Computed values

With DFT (PBE), we obtain for CsCeCuS$_3$ (Cmcm, no. 63) a volume per atom of 28 A^3/atom.